compound, symmetry, case, functional, result
InSrPbSbO6, No. 216, -, DFT (PBEsol), atomic volume 14 A^3/atom
Mo2TiHfSi4, No. 25, at p = 4.5 GPa, DFT (PBEsol), atomic volume 15 A^3/atom
Ti2Cu7, Fmmm, -, DFT-LDA, calculated band gap 0.0 eV
Fe2Ni3Ge, P-3m1, -, SevenNet-l3i5 (machine-learned potential), Voigt–Reuss–Hill shear modulus 30.42 GPa; VRH Young's modulus 85.81 GPa; elastic tensor component C11 264.1 GPa; elastic tensor component C12 148.0 GPa; elastic tensor component C13 80.92 GPa; elastic tensor component C33 291.6 GPa